| crystal | case | method | min. WBI, Ce–O(ligand carboxyl) | highest Wiberg bond index for coordination of the ligand's carboxyl oxygen to cerium | smallest WBI between Ce and a coordinated water molecule | Ce–H₂O Wiberg bond order (highest value) |
|---|---|---|---|---|---|---|
| [Ce(C2H3O2)2(H2O)6]²⁺ dissolved in water | bicapped square antiprismatic, singlet, ligand bound by 4 carboxyl O; ligand, in any protonation state: acetate | ωB97M-V/SMD//B3LYP-D4 with no outer waters | 0.49 | 0.51 | 0.35 | 0.39 |